formula	case	theory	remark	oxygen K-edge XAS onset (0.25 Mb cross-section threshold) [eV]	center of gravity of the O K-edge absorption from 528 to 548 eV [eV]	position of the 1st of 2 absorption peaks at the O K edge [eV]	photon energy of O K-edge absorption peak 2 of 2 [eV]
InGaZnO4 (amorphous)	O atom (neighbours Ga at 1.87 Å (which has 4 O), Ga at 2.02 Å (5 O), In at 2.27 Å (6 O), In at 2.45 Å (6 O)), sample 4, generated by quenching, no defect introduced, smeared by 1 eV, energy axis anchored to the peak position measured for ZnO	LAK with a full core hole on r²SCAN geometries	such values missed their lab check; a learned potential made the glass	532.31	538.57	534.7	537.8